At the revPBE0 level, Al2NaKPo3Te in C2, #5 shows a volume of 33.9 Å³ per atom.